Computed values

Q: What does r2SCAN+D3(BJ) give for Sn4S3Se4Te (space group P3m1) (on the lattice of W4S3Se4Te)?
A: The density of states N(E) averaged over approximately EF ± 0.4 eV is 0.427 states/eV per atom.

Q: What does DFT-PBEsol give for Ti6CN5 (space group P2/m) ((001) plane strained biaxially by +2.4%)?
A: The density of states N(E) averaged over approximately EF ± 0.4 eV is 0.392 states/eV per atom, the total energy per atom referenced to zero strain is 19.06 meV per atom and the average in-plane stress (tensile positive) is 13.15 GPa.

Q: What does DFT-PBE give for filled skutterudite SrFe4Sb12 (remark: doubtful)?
A: The density of states N(E) averaged over approximately EF ± 0.4 eV is 0.524 states/eV per atom and the spin polarization near EF is -63.78 %.

Task: estimate the DFT-PBEsol result for PbRuO4 (space group Cmmm).
Answer: density of states N(E) averaged over approximately EF ± 0.4 eV 0.447 states/eV per atom and maximum local spin moment 0.967 μ_B

Q: What does LDA (VWN) give for Li2Sn5 (space group P4/mbm) (remark: doubtful: the k-mesh, or the interpolation on it, may be too coarse)?
A: The density of states N(E) averaged over approximately EF ± 0.4 eV is 0.345 states/eV per atom.

Task: estimate the DFT-PBEsol result for V13Cu3 (space group P4/mmm).
Answer: density of states N(E) averaged over approximately EF ± 0.4 eV 1.225 states/eV per atom

Q: What does DFT-PBEsol give for ordered Zr1.5Ti0.5NbN3 (space group Pm) (+3% [100] uniaxial strain)?
A: The density of states N(E) averaged over approximately EF ± 0.4 eV is 0.386 states/eV per atom.

Q: What does DFT-PBEsol give for MnFe2Ni9 (space group Cmmm) ((001) plane strained biaxially by -0.8%)?
A: The density of states N(E) averaged over approximately EF ± 0.4 eV is 0.829 states/eV per atom, the spin polarization near EF is -33.37 %, the maximum local spin moment is 3.211 μ_B, the total energy per atom referenced to zero strain is 1.222 meV per atom and the average in-plane stress (tensile positive) is -2.311 GPa.

Task: estimate the DFT-r2SCAN result for FePtNi6 (space group Cmcm).
Answer: density of states N(E) averaged over approximately EF ± 0.4 eV 0.871 states/eV per atom, spin polarization near EF -64.57 % and maximum local spin moment 3.168 μ_B

Q: What does DFT-PBE give for OsS2 (space group Pa-3) (on the lattice of OsSe2) (remark: doubtful)?
A: The density of states N(E) averaged over approximately EF ± 0.4 eV is 0.117 states/eV per atom.

Q: What does DFT-PBE give for ordered Ta0.5Nb0.5N (space group Cm)?
A: The density of states N(E) averaged over approximately EF ± 0.4 eV is 0.395 states/eV per atom.

Task: estimate the DFT-r2SCAN result for CuAlSiSe4 (space group Ama2) (remark: doubtful).
Answer: density of states N(E) averaged over approximately EF ± 0.4 eV 0.262 states/eV per atom

Task: estimate the WC result for rutile VO2 (FM state).
Answer: density of states N(E) averaged over approximately EF ± 0.4 eV 0.554 states/eV per atom, spin polarization near EF 79.79 % and maximum local spin moment 0.918 μ_B

Q: What does MS2 give for Ti3TaCo8 (space group R3m)?
A: The density of states N(E) averaged over approximately EF ± 0.4 eV is 0.862 states/eV per atom and the spin polarization near EF is -14.13 %.

Q: What does vdW-DF-cx give for Au3Cu5In8 (space group P-3m1)?
A: The density of states N(E) averaged over approximately EF ± 0.4 eV is 0.406 states/eV per atom.

Task: estimate the DFT-PBEsol result for Pb3Si4Ge7 (space group Cm).
Answer: density of states N(E) averaged over approximately EF ± 0.4 eV 0.122 states/eV per atom